DFT results

formula & case & theory & remark & spin population per OMe ligand (Hirshfeld) \\
\hline
gaseous HfCp(OMe)3⁻ & doublet, anion of: (cyclopentadienyl)trimethoxohafnium & ωB97X-D3(BJ) & the ion is at best metastable & 0.04 \\